First-principles data

compound  symmetry  method  E$_{f}$ [eV atom⁻¹]
Ru2CO  P-6m2  MACE-MPA-0 (machine-learned potential)  0.06